LDA predicts that a nanosheet of Cd2ZnCl6 (C2/m) (2 layers) has a calculated Eg^dir of 3.664 eV.
GGA-PBE gives the (100) face of PdNiGeSi (Pmn21) (3.4 Å film) (remark: doubtful: it includes the strain energy of another functional's geometry) a surface energy γ of 1.2 J/m².
GGA-PBE gives the neutral V_Si defect (next to 1 Co, 4 Ni and 4 Ti) in TiCoNi2Si2 (Pmc21) (24-atom cell) a density of states N(E) averaged over approximately EF ± 0.4 eV of 0.805 states/eV per atom.
GGA-PBE predicts that the neutral V_Mg defect in ordered MgS0.5Se0.5 (P-4m2) (32-atom cell) has an average displacement of first-nearest-neighbor atoms away from the defect site of 0.033 Å and a largest host-atom relaxation distance of 0.142 Å.